Computed values

At the r²SCAN level, BiTeO4 (C2) (at 600 K) shows a frequency below which heat is carried in 100 nm grains (50%) of 52 cm-1 and a frequency below which heat is carried in 100 nm grains (90%) of 526 cm-1.
According to r2SCAN+rVV10, GaAl2Sb3 (Cc, #9) (at T = 600 K) has a frequency below which heat is carried in 100 nm grains (50%) of 55 cm-1 and a frequency below which heat is carried in 100 nm grains (90%) of 109 cm-1.
According to r²SCAN, Cu3FeS4 (P-43m, #215) (at T = 300 K) has a frequency below which heat is carried in 100 nm grains (50%) of 51 cm-1 and a frequency below which heat is carried in 100 nm grains (90%) of 85 cm-1.
According to r²SCAN, MnHC2O3 (P21/c, #14) (at T = 300 K) has a frequency below which heat is carried in 100 nm grains (50%) of 63 cm-1 and a frequency below which heat is carried in 100 nm grains (90%) of 169 cm-1.